Simulation summary

ScPb₂TaO₆ in I4/m, at 6 GPa by r2SCAN → enthalpy difference with respect to the Fm3̄m structure -20.07 meV per atom